DFT results

Formula & Space group & Method & Result \\
\hline
AuPd3Zn4 & P4/mmm, tetragonal & r²SCAN & Pd 4d orbital occupancy per atom 9.6; centre of gravity of the occupied Pd 4d states with respect to the Fermi energy -3.39 eV; Au 5d orbital occupancy per atom 9.8; centre of gravity of the occupied Au 5d states with respect to the Fermi energy -5.15 eV; Zn 3d orbital occupancy per atom 10; centre of gravity of the occupied Zn 3d states with respect to the Fermi energy -7.63 eV \\
InLaPd2 & Pmma, orthorhombic & r²SCAN & In 5s orbital occupancy per atom 1.2; centre of gravity of the occupied In 5s states with respect to the Fermi energy -5.80 eV; In 5p orbital occupancy per atom 2.1; centre of gravity of the occupied In 5p states with respect to the Fermi energy -2.32 eV \\
InIrY4 & F-43m, cubic & r²SCAN & In 5p orbital occupancy per atom 2.4; centre of gravity of the occupied In 5p states with respect to the Fermi energy -2.04 eV \\
DyNiP & P63/mmc, hexagonal & r²SCAN & Dy 5d orbital occupancy per atom 2.2; Ni 3d orbital occupancy per atom 8.9; centre of gravity of the occupied Ni 3d states with respect to the Fermi energy -2.08 eV; P 3p orbital occupancy per atom 3.9; centre of gravity of the occupied P 3p states with respect to the Fermi energy -3.95 eV \\
Ga2LaPt2Sr & P-3m1, trigonal & r²SCAN & La 5d orbital occupancy per atom 2.1; centre of gravity of the occupied La 5d states with respect to the Fermi energy -2.86 eV; La 4f orbital occupancy per atom 0.2; centre of gravity of the occupied La 4f states with respect to the Fermi energy -2.19 eV; Pt 5d orbital occupancy per atom 9.0; centre of gravity of the occupied Pt 5d states with respect to the Fermi energy -3.41 eV \\
BiO6RuSr & P-31c, trigonal & r²SCAN & O 2p orbital occupancy per atom 4.9; oxygen 2p band centre (filled states only, valence band top at zero) -2.68 eV \\
Co6GaY12 & Im-3, cubic & r²SCAN & Y 4d orbital occupancy per atom 2.1; centre of gravity of the occupied Y 4d states with respect to the Fermi energy -1.44 eV; Co 3d orbital occupancy per atom 7.9; centre of gravity of the occupied Co 3d states with respect to the Fermi energy -1.79 eV; Ga 4s orbital occupancy per atom 1.3; centre of gravity of the occupied Ga 4s states with respect to the Fermi energy -5.82 eV \\
Cl8Cs2Hg2Pd & C2/m, monoclinic & r2SCAN+rVV10 & Cl 3p orbital occupancy per atom 5.5; chlorine 3p band centre (filled states only, valence band top at zero) -2.30 eV \\
Ca2GePt3Si4 & P-4m2, tetragonal & r²SCAN & Pt 5d orbital occupancy per atom 9.0; centre of gravity of the occupied Pt 5d states with respect to the Fermi energy -4.39 eV; Ge 4s orbital occupancy per atom 1.5; centre of gravity of the occupied Ge 4s states with respect to the Fermi energy -8.77 eV; Ge 4p orbital occupancy per atom 2.9; centre of gravity of the occupied Ge 4p states with respect to the Fermi energy -4.68 eV \\
ordered NiTe0.5Se0.5 & Cm, monoclinic & r²SCAN & Se 4p orbital occupancy per atom 4.6; centre of gravity of the occupied Se 4p states with respect to the Fermi energy -4.08 eV \\
Ac2O6Os & P21/c, monoclinic & r²SCAN & Ac 6d orbital occupancy per atom 1.0; actinium 6d band centre (filled states only, valence band top at zero) -3.87 eV; Ac 5f orbital occupancy per atom 0.4; actinium 5f band centre (filled states only, valence band top at zero) -3.32 eV; Os 5d orbital occupancy per atom 5.0; osmium 5d band centre (filled states only, valence band top at zero) -5.20 eV \\
AuGa6Y & P4/mmm, tetragonal & r²SCAN & Y 4d orbital occupancy per atom 2.0; centre of gravity of the occupied Y 4d states with respect to the Fermi energy -2.80 eV; Au 5d orbital occupancy per atom 9.5; centre of gravity of the occupied Au 5d states with respect to the Fermi energy -6.08 eV; Ga 4s orbital occupancy per atom 1.1; centre of gravity of the occupied Ga 4s states with respect to the Fermi energy -7.00 eV \\
AgGaO4Pd & Imma, orthorhombic & r²SCAN & Ga 4p orbital occupancy per atom 0.7; gallium 4p band centre (filled states only, valence band top at zero) -4.84 eV; O 2p orbital occupancy per atom 4.9; oxygen 2p band centre (filled states only, valence band top at zero) -4.04 eV \\
HfTi2SnC & P4/mmm & r²SCAN & Sn 5p orbital occupancy per atom 3.1; centre of gravity of the occupied Sn 5p states with respect to the Fermi energy -3.48 eV; C 2p orbital occupancy per atom 3.4; centre of gravity of the occupied C 2p states with respect to the Fermi energy -3.95 eV \\
Ga2O7V2 & C2/c, monoclinic & r2SCAN+U & O 2p orbital occupancy per atom 4.9; oxygen 2p band centre (filled states only, valence band top at zero) -4.58 eV \\
AgCaGe2O6 & C2/c, monoclinic & r²SCAN & O 2p orbital occupancy per atom 5.1; oxygen 2p band centre (filled states only, valence band top at zero) -2.64 eV \\
YGG & Ia-3d, cubic & r²SCAN & Y 4d orbital occupancy per atom 1.1; yttrium 4d band centre (filled states only, valence band top at zero) -2.27 eV; Ga 4s orbital occupancy per atom 0.5; gallium 4s band centre (filled states only, valence band top at zero) -5.08 eV; Ga 4p orbital occupancy per atom 0.8; gallium 4p band centre (filled states only, valence band top at zero) -2.95 eV \\
Cu3SbS4 & P-43m & r²SCAN & Cu 3d orbital occupancy per atom 9.7; centre of gravity of the occupied Cu 3d states with respect to the Fermi energy -2.26 eV; Sb 5s orbital occupancy per atom 1.6; centre of gravity of the occupied Sb 5s states with respect to the Fermi energy -10.69 eV; Sb 5p orbital occupancy per atom 2.4; S 3p orbital occupancy per atom 4.8 \\
BaPtGa6 & P4/mmm & r²SCAN & Ga 4p orbital occupancy per atom 2.2; centre of gravity of the occupied Ga 4p states with respect to the Fermi energy -3.44 eV \\
B2Ir6Sn5 & P-62m, hexagonal & r²SCAN & Ir 5d orbital occupancy per atom 8.0; centre of gravity of the occupied Ir 5d states with respect to the Fermi energy -3.54 eV; Sn 5s orbital occupancy per atom 1.4; centre of gravity of the occupied Sn 5s states with respect to the Fermi energy -8.24 eV; Sn 5p orbital occupancy per atom 2.5; centre of gravity of the occupied Sn 5p states with respect to the Fermi energy -4.46 eV \\
In2Pt9Y & P4/mmm, tetragonal & r²SCAN & In 5p orbital occupancy per atom 2.0; centre of gravity of the occupied In 5p states with respect to the Fermi energy -4.70 eV \\
Al4Au3PtY2 & P-4m2, tetragonal & r²SCAN & Y 4d orbital occupancy per atom 2.0; centre of gravity of the occupied Y 4d states with respect to the Fermi energy -2.36 eV; Pt 5d orbital occupancy per atom 9.1; centre of gravity of the occupied Pt 5d states with respect to the Fermi energy -3.67 eV; Au 5d orbital occupancy per atom 9.5; centre of gravity of the occupied Au 5d states with respect to the Fermi energy -5.78 eV \\
LaPd2PtSi & P4mm, tetragonal & r²SCAN & Pt 5d orbital occupancy per atom 9.0; centre of gravity of the occupied Pt 5d states with respect to the Fermi energy -3.81 eV; Si 3p orbital occupancy per atom 2.7; centre of gravity of the occupied Si 3p states with respect to the Fermi energy -3.96 eV \\
K3LuO7Si2 & P63/mmc, hexagonal & r²SCAN & K 3p orbital occupancy per atom 6.0; potassium 3p band centre (filled states only, valence band top at zero) -11.94 eV; Lu 5d orbital occupancy per atom 1.3; lutetium 5d band centre (filled states only, valence band top at zero) -2.79 eV; Lu 4f orbital occupancy per atom 14; lutetium 4f band centre (filled states only, valence band top at zero) -1.40 eV \\